First-principles data

| compound | space group | system | theory | remark | result |
|---|---|---|---|---|---|
| ordered Mg0.5Hg0.5S0.75Te0.25 | R3m | - | DFT (r2SCAN) | - | elastic constant C44 12.96 GPa; Poisson's ratio νH in the Hill approximation 0.359; speed of sound (longitudinal, polycrystalline) 3.748 km/s; shear sound speed (polycrystalline) 1.759 km/s; Debye temperature from elastic constants 196.7 K |
| Fe-Ni-Al compound Fe4NiAl5 | P4/mmm | - | EAM (force field) | - | elastic constant C44 64.22 GPa; Poisson's ratio νH in the Hill approximation 0.305; speed of sound (longitudinal, polycrystalline) 5.054 km/s; shear sound speed (polycrystalline) 2.677 km/s; Debye temperature from elastic constants 375.0 K |
| Ta-W-Ru compound Ta5W4Ru | P4/mmm | - | PET-OMat-S (machine-learned potential) | - | elastic constant C44 73.92 GPa; Poisson's ratio νH in the Hill approximation 0.347; speed of sound (longitudinal, polycrystalline) 4.516 km/s; shear sound speed (polycrystalline) 2.186 km/s; Debye temperature from elastic constants 285.2 K |
| ordered RaSrSi0.5Ge0.5 | P-4m2 | - | DFT (PBEsol) | - | elastic constant C44 6.75 GPa; Poisson's ratio νH in the Hill approximation 0.300; speed of sound (longitudinal, polycrystalline) 2.737 km/s; shear sound speed (polycrystalline) 1.463 km/s; Debye temperature from elastic constants 141.7 K |
| NaLi2CrO4 (sodium lithium chromium oxide) | I-42m | - | MACE-MPA-0 (machine-learned potential) | - | elastic constant C44 35.94 GPa; Poisson's ratio νH in the Hill approximation 0.319; speed of sound (longitudinal, polycrystalline) 5.385 km/s; shear sound speed (polycrystalline) 2.777 km/s; Debye temperature from elastic constants 406.1 K |
| Ca2ZnO3 (calcium zinc oxide) | P-3m1 | - | rigid-ion Morse (force field) | - | elastic constant C44 82.35 GPa; Poisson's ratio νH in the Hill approximation 0.318; speed of sound (longitudinal, polycrystalline) 6.777 km/s; shear sound speed (polycrystalline) 3.502 km/s; Debye temperature from elastic constants 509.1 K |
| InTi4NiSe8 (indium titanium nickel selenide) | F-43m | on the lattice of InCr4NiSe8 | DFT (PBEsol) | - | elastic constant C44 33.17 GPa; largest atomic spin magnetic moment 0.358 μ_B; Poisson's ratio νH in the Hill approximation 0.377; speed of sound (longitudinal, polycrystalline) 4.884 km/s; shear sound speed (polycrystalline) 2.167 km/s; Debye temperature from elastic constants 267.4 K |
| ZnSnH6 (zinc tin hydride) | R-3 | - | PET-MAD-S 1.6 (machine-learned potential) | doubtful | elastic constant C44 40.86 GPa; Poisson's ratio νH in the Hill approximation 0.266; speed of sound (longitudinal, polycrystalline) 5.347 km/s; shear sound speed (polycrystalline) 3.019 km/s; Debye temperature from elastic constants 438.9 K |
| thallium(I) sulfide (Tl2S) | P-3m1 | - | DFT (PBEsol) | doubtful: it relaxed to a cell whose proportions differ from the given one's by over 8% | elastic constant C44 15.76 GPa; Poisson's ratio νH in the Hill approximation 0.295; speed of sound (longitudinal, polycrystalline) 1.976 km/s; shear sound speed (polycrystalline) 1.066 km/s; Debye temperature from elastic constants 115.1 K |
| AgNaIn2Te4 | I-42m | - | PET-OMat-S+D3(BJ) (machine-learned potential) | - | elastic constant C44 7.33 GPa; Poisson's ratio νH in the Hill approximation 0.392; speed of sound (longitudinal, polycrystalline) 2.878 km/s; shear sound speed (polycrystalline) 1.212 km/s; Debye temperature from elastic constants 124.4 K |
| Sc5YN6 | P4/mmm | - | PET-OMat-S+D3(BJ) (machine-learned potential) | - | elastic constant C44 151.2 GPa; Poisson's ratio νH in the Hill approximation 0.188; speed of sound (longitudinal, polycrystalline) 9.192 km/s; shear sound speed (polycrystalline) 5.696 km/s; Debye temperature from elastic constants 821.2 K |
| Rb3MnCl5 (rubidium manganese chloride) | I4/mcm | - | hybrid DFT (HSE06) | - | elastic constant C44 9.37 GPa; largest atomic spin magnetic moment 4.462 μ_B; Poisson's ratio νH in the Hill approximation 0.267; speed of sound (longitudinal, polycrystalline) 2.793 km/s; shear sound speed (polycrystalline) 1.576 km/s; Debye temperature from elastic constants 163.4 K |